Simulation summary

Crystal & Symmetry & System & Method & in-plane normal stress in the [1̄21̄0] direction at the highest stress (tensile positive, compressive negative) [GPa] & in-plane normal stress perpendicular to [1̄21̄0] at maximum stress (tension positive) [GPa] & Shortest W–C bond length at peak stress among bonds present in the unstrained crystal [Å] & Maximum W–C bond length at peak stress (bonds as defined in the unstrained crystal) [Å] \\
\hline
C1 W1 & P6̄m2 & WC-type, uniaxial strain perpendicular to (101̄0), lateral lattice parameters fixed & DFT-r2SCAN & 21.9 & 16.6 & 2.24 & 2.55 \\